DFT results

CdAl4P4Se (space group R3m), As substituting for Se, 1 in 4
functional: vdW-DF2
remark: doubtful: the moment doesn't fit the electron count, so bands are partly filled on this k-mesh
total spin moment per cell: 0.555 Bohr magnetons
maximum local spin moment: 0.143 Bohr magnetons

Nb$_3$Si$_2$ (space group No. 127), $\mathrm{Mn_{Si}}$ defect, 1-in-12 replacement
functional: r2SCAN+rVV10
substitution energy: 1.6 eV

Sn$_3$Hf$_2$S$_{10}$ (space group No. 164)
functional: DD-PBE0+SOC
calculated max. energy gap near E$_F$: 1.950 eV
calculated electronic gap between occupied and empty levels: 1.950 eV

ZnNiIrTa (space group No. 119), $\mathrm{Pt_{Ir}}$ defect, 1-in-8 replacement
functional: DFT (LDA)
remark: doubtful: it includes the strain energy of another functional's geometry
substitution energy: 0.1 eV

W$_2$S$_3$Te (space group No. 12)
functional: r2SCAN+SOC
average electron effective mass: 0.56 m_e

SnAg$_2$ (space group No. 189), neutral $\mathrm{v_{Ag}}$ defect (13-fold site), Sn-rich environment, 27 atoms per supercell
functional: DFT-PBEsol
E$_f$: 0.1 eV

Cs2La2Bi2S (space group I4/mmm)
functional: hybrid DFT (HSE06)
electronic DOS in a window of about ±0.4 eV centered on the Fermi energy: 0.307 states/eV per atom

Al$_2$CuNi$_3$ (space group No. 123), neutral $\mathrm{v_{Ni}}$ defect (next to 4 Al, 4 Cu and 6 Ni), cell size N$_{atoms}$ = 24
functional: DFT-PBEsol
remark: doubtful: the average over energy may be far from the value at the Fermi level itself, and can even change the other way
electronic DOS in a window of about ±0.4 eV centered on the Fermi energy: 0.463 states/eV per atom

GaInSeTe (space group No. 186), sheet, layer count 1
functional: HSE06+D3
remark: doubtful
ionization potential: 6.3 eV

AlGaP$_2$ (space group No. 166), (0001) slab, 12.9 Å thick
functional: SG4
γ$_{surf}$: 1.6 J/m²

Nb$_7$Ta$_2$ (space group No. 12)
functional: DFT (r2SCAN)
electronic DOS in a window of about ±0.4 eV centered on the Fermi energy: 1.340 states/eV per atom

AlGa$_3$Ca (space group No. 107), (100) slab, 10.8 Å thick
functional: hybrid DFT (HSE06)
remark: doubtful: it includes the strain energy of another functional's geometry
γ$_{surf}$: 0.7 J/m²